First-principles data

SrPd2P2 (100) in I4/mmm, tetragonal, 8.4 Å thick film; DFT-LDA; work function: 4.01 eV